First-principles data

formula, case, functional, remark, result
"H atom transfer from adsorbed SiH₃F to the Si-terminated NiSi₂(111) surface, leaving SiH₂F*", -, optB88-vdW//rev-vdW-DF2, not checked against measurements, ΔrE for separately adsorbed species -0.67 eV
gaseous GaMe2(NMe2), name: (dimethylamido)dimethylgallium, ωB97M-V//ωB97X-D3(BJ), not checked against measurements; the ion is at best metastable, EA (adiabatic) -0.24 eV; vertical detachment energy (VDE) of the anion 0.59 eV